PBEsol gives the band of the skeletal bend at C bonded to two C, Mo and N (mixed with the symmetric Mo-N stretch of NH bonded to C and two Mo; the 3rd highest in wavenumber of 3 such; one mode per cell) at the reacting site after the step aniline → NHPh* + H* (aniline dissociates at a bond to H) on bare Mo(110) (1.1 nm² cell) (remark: not checked against measurements; the product may have lower forms) an infrared intensity (per cell, field normal to the surface) of 0.5 km/mol.